According to r2SCAN+rVV10, PdTiTe₂ (P2₁/c) has a calculated band gap of 0.00 eV.
At the r2SCAN+rVV10 level, Ni₂AsTe₂ (P6₃/mmc) shows a calculated band gap of 0.00 eV.
According to r2SCAN+rVV10, K₃Sc₂CrSe₆ (C2/m) has a calculated band gap of 1.49 eV.
At the HSE level, CoGeOSe (Pca2₁) shows a calculated band gap of 1.96 eV.
According to HSE, Ca₂MnCl₆ (Pnnm) has a calculated band gap of 5.53 eV.
According to HSE, MnMoN₂ (Pbcm) has a calculated band gap of 1.24 eV.
At the HSE level, CeBr₂ (R3m) shows a calculated band gap of 1.05 eV.
At the HSE level, trirutile-type LiFe₂F₆ shows a calculated band gap of 0.88 eV.
According to HSE, CaCo4As12 (Im-3) has a calculated band gap of 0.00 eV.
At the HSE level, NaSr₂LaTi₄O₁₂ (P-42m) shows a calculated band gap of 3.39 eV.
At the HSE level, Cs2CrCl4 (I4/mmm) shows a calculated band gap of 0.96 eV.
At the HSE level, C10H12N6O (C2/c) shows a calculated band gap of 2.58 eV.